{"compound": "C8H3ClN3OS4", "space_group": "Pna21", "method": "r²SCAN+rVV10", "main component Vzz of the EFG tensor at O [×10²¹ V/m²]": -14.6, "EFG asymmetry parameter η at the O site": 0.37, "unsigned quadrupole coupling constant (QCC) of O [MHz]": 9.05, "highest O NQR frequency [MHz]": 2.65, "main component Vzz of the EFG tensor at Cl [×10²¹ V/m²]": 35.2, "EFG asymmetry parameter η at the Cl site": 0.06}
{"compound": "In2CoLa6", "space_group": "C2/m", "method": "r2SCAN meta-GGA", "main component Vzz of the EFG tensor at Co [×10²¹ V/m²]": 9.30, "EFG asymmetry parameter η at the Co site": 0.00, "unsigned quadrupole coupling constant (QCC) of Co [MHz]": 94.5, "highest Co NQR frequency [MHz]": 20.2, "main component Vzz of the EFG tensor at In [×10²¹ V/m²]": 0.38, "EFG asymmetry parameter η at the In site": 0.08}
{"compound": "NaLa2IrO6", "space_group": "P21/c", "method": "r2SCAN meta-GGA", "main component Vzz of the EFG tensor at Na [×10²¹ V/m²]": 0.92, "EFG asymmetry parameter η at the Na site": 0.48, "unsigned quadrupole coupling constant (QCC) of Na [MHz]": 2.32, "highest Na NQR frequency [MHz]": 1.20, "main component Vzz of the EFG tensor at La [×10²¹ V/m²]": -11.4, "EFG asymmetry parameter η at the La site": 0.25}
{"compound": "Zr2TaNi", "space_group": "P4/mmm", "method": "r2SCAN meta-GGA", "main component Vzz of the EFG tensor at Zr [×10²¹ V/m²]": -2.56, "EFG asymmetry parameter η at the Zr site": 0.00, "unsigned quadrupole coupling constant (QCC) of Zr [MHz]": 10.9, "highest Zr NQR frequency [MHz]": 3.27, "main component Vzz of the EFG tensor at Ta [×10²¹ V/m²]": 0.67, "EFG asymmetry parameter η at the Ta site": 0.00}
{"compound": "BeCo3U2Si4", "space_group": "P-4m2", "method": "r2SCAN meta-GGA", "main component Vzz of the EFG tensor at Be [×10²¹ V/m²]": -0.22, "EFG asymmetry parameter η at the Be site": 0.09, "unsigned quadrupole coupling constant (QCC) of Be [MHz]": 0.279, "highest Be NQR frequency [MHz]": 0.140}
{"compound": "Gd3AsS5Cl2", "space_group": "Cc", "method": "r2SCAN meta-GGA", "main component Vzz of the EFG tensor at As [×10²¹ V/m²]": -16.6, "EFG asymmetry parameter η at the As site": 0.07, "unsigned quadrupole coupling constant (QCC) of As [MHz]": 125, "highest As NQR frequency [MHz]": 62.5}
{"compound": "Sr3Ag4Sn4", "space_group": "Immm", "method": "r2SCAN meta-GGA", "main component Vzz of the EFG tensor at Ag [×10²¹ V/m²]": -3.19, "EFG asymmetry parameter η at the Ag site": 0.71}
{"compound": "ScYC", "space_group": "C2/m", "method": "r²SCAN+rVV10", "main component Vzz of the EFG tensor at Y [×10²¹ V/m²]": -2.00, "EFG asymmetry parameter η at the Y site": 0.73, "main component Vzz of the EFG tensor at Sc [×10²¹ V/m²]": 0.81, "EFG asymmetry parameter η at the Sc site": 0.30, "unsigned quadrupole coupling constant (QCC) of Sc [MHz]": 4.29, "highest Sc NQR frequency [MHz]": 0.911}
{"compound": "AgAsF6", "space_group": "Fm-3m", "method": "r2SCAN meta-GGA", "main component Vzz of the EFG tensor at Ag [×10²¹ V/m²]": 0.00, "main component Vzz of the EFG tensor at As [×10²¹ V/m²]": 0.00, "main component Vzz of the EFG tensor at F [×10²¹ V/m²]": 21.4, "EFG asymmetry parameter η at the F site": 0.00}
{"compound": "AgSr2Sb", "space_group": "Amm2", "method": "r²SCAN+rVV10", "main component Vzz of the EFG tensor at Ag [×10²¹ V/m²]": 13.5, "EFG asymmetry parameter η at the Ag site": 0.25, "main component Vzz of the EFG tensor at Sb [×10²¹ V/m²]": -12.0, "EFG asymmetry parameter η at the Sb site": 0.13, "unsigned quadrupole coupling constant (QCC) of Sb [MHz]": 158, "highest Sb NQR frequency [MHz]": 47.2}
{"compound": "RaMnOsO6", "space_group": "C2", "method": "r²SCAN+U", "main component Vzz of the EFG tensor at Ra [×10²¹ V/m²]": -27.3, "EFG asymmetry parameter η at the Ra site": 0.14, "main component Vzz of the EFG tensor at Mn [×10²¹ V/m²]": 3.49, "EFG asymmetry parameter η at the Mn site": 0.41, "unsigned quadrupole coupling constant (QCC) of Mn [MHz]": 27.8, "highest Mn NQR frequency [MHz]": 8.10}
{"compound": "HgAg2I3Br", "space_group": "Cm", "method": "r²SCAN+rVV10", "main component Vzz of the EFG tensor at Ag [×10²¹ V/m²]": -1.95, "EFG asymmetry parameter η at the Ag site": 0.46, "main component Vzz of the EFG tensor at Br [×10²¹ V/m²]": -14.4, "EFG asymmetry parameter η at the Br site": 1, "unsigned quadrupole coupling constant (QCC) of Br [MHz]": 107, "highest Br NQR frequency [MHz]": 61.9}
{"compound": "Sn3Li2Br8", "space_group": "C2/m", "method": "r²SCAN+rVV10", "main component Vzz of the EFG tensor at Li [×10²¹ V/m²]": 0.057, "EFG asymmetry parameter η at the Li site": 0.60, "unsigned quadrupole coupling constant (QCC) of Li [MHz]": 0.055, "highest Li NQR frequency [MHz]": 0.029}
{"compound": "Rh2ZnGa", "space_group": "P4/mmm", "method": "r2SCAN meta-GGA", "main component Vzz of the EFG tensor at Ga [×10²¹ V/m²]": 1.34, "EFG asymmetry parameter η at the Ga site": 0.00, "unsigned quadrupole coupling constant (QCC) of Ga [MHz]": 5.53, "highest Ga NQR frequency [MHz]": 2.77}
{"compound": "BiPb2RbCl8", "space_group": "P2/m", "method": "r²SCAN+rVV10", "main component Vzz of the EFG tensor at Rb [×10²¹ V/m²]": 2.70, "EFG asymmetry parameter η at the Rb site": 0.22, "unsigned quadrupole coupling constant (QCC) of Rb [MHz]": 8.72, "highest Rb NQR frequency [MHz]": 4.39, "main component Vzz of the EFG tensor at Pb [×10²¹ V/m²]": 11.2, "EFG asymmetry parameter η at the Pb site": 0.85}
{"compound": "Pt4RhMg5", "space_group": "P4/mmm", "method": "r2SCAN meta-GGA", "main component Vzz of the EFG tensor at Rh [×10²¹ V/m²]": 0.86, "EFG asymmetry parameter η at the Rh site": 0.00}
{"compound": "TiMgAc2S6", "space_group": "C2/m", "method": "r2SCAN meta-GGA", "main component Vzz of the EFG tensor at Ti [×10²¹ V/m²]": -0.46, "EFG asymmetry parameter η at the Ti site": 0.47, "unsigned quadrupole coupling constant (QCC) of Ti [MHz]": 2.76, "highest Ti NQR frequency [MHz]": 0.578}
{"compound": "Al3Rh2Mn", "space_group": "P4/mmm", "method": "r2SCAN meta-GGA", "main component Vzz of the EFG tensor at Mn [×10²¹ V/m²]": 2.61, "EFG asymmetry parameter η at the Mn site": 0.00, "unsigned quadrupole coupling constant (QCC) of Mn [MHz]": 20.8, "highest Mn NQR frequency [MHz]": 6.25, "main component Vzz of the EFG tensor at Rh [×10²¹ V/m²]": 3.02, "EFG asymmetry parameter η at the Rh site": 0.00}
{"compound": "SrCaC2O6", "space_group": "Pmc2_1", "method": "r2SCAN meta-GGA", "main component Vzz of the EFG tensor at Sr [×10²¹ V/m²]": 1.99, "EFG asymmetry parameter η at the Sr site": 0.44, "unsigned quadrupole coupling constant (QCC) of Sr [MHz]": 14.7, "highest Sr NQR frequency [MHz]": 2.41, "main component Vzz of the EFG tensor at Ca [×10²¹ V/m²]": -1.18, "EFG asymmetry parameter η at the Ca site": 0.22}
{"compound": "MnVP", "space_group": "Pnma", "method": "r2SCAN meta-GGA", "main component Vzz of the EFG tensor at V [×10²¹ V/m²]": -1.12, "EFG asymmetry parameter η at the V site": 0.13, "unsigned quadrupole coupling constant (QCC) of V [MHz]": 1.41, "highest V NQR frequency [MHz]": 0.301, "main component Vzz of the EFG tensor at Mn [×10²¹ V/m²]": 1.81, "EFG asymmetry parameter η at the Mn site": 0.82}
{"compound": "Nb2TaB6", "space_group": "P6/mmm", "method": "r2SCAN meta-GGA", "main component Vzz of the EFG tensor at Ta [×10²¹ V/m²]": 10.7, "EFG asymmetry parameter η at the Ta site": 0.00, "unsigned quadrupole coupling constant (QCC) of Ta [MHz]": 822, "highest Ta NQR frequency [MHz]": 176, "main component Vzz of the EFG tensor at Nb [×10²¹ V/m²]": 4.45, "EFG asymmetry parameter η at the Nb site": 0.00}
{"compound": "PaTl2K3Se6", "space_group": "C2/m", "method": "r²SCAN+rVV10", "main component Vzz of the EFG tensor at Tl [×10²¹ V/m²]": -1.31, "EFG asymmetry parameter η at the Tl site": 0.34}
{"compound": "Pb2NbO8Se2Cl", "space_group": "P2_1", "method": "r2SCAN meta-GGA", "main component Vzz of the EFG tensor at Nb [×10²¹ V/m²]": -5.92, "EFG asymmetry parameter η at the Nb site": 0.56, "unsigned quadrupole coupling constant (QCC) of Nb [MHz]": 45.8, "highest Nb NQR frequency [MHz]": 7.43, "main component Vzz of the EFG tensor at Cl [×10²¹ V/m²]": 2.66, "EFG asymmetry parameter η at the Cl site": 0.96}
{"compound": "ZnLuCsTeSe2", "space_group": "Cmcm", "method": "r²SCAN+rVV10", "main component Vzz of the EFG tensor at Cs [×10²¹ V/m²]": -4.42, "EFG asymmetry parameter η at the Cs site": 0.93, "unsigned quadrupole coupling constant (QCC) of Cs [MHz]": 0.366, "highest Cs NQR frequency [MHz]": 0.071, "main component Vzz of the EFG tensor at Lu [×10²¹ V/m²]": 11.9, "EFG asymmetry parameter η at the Lu site": 0.32}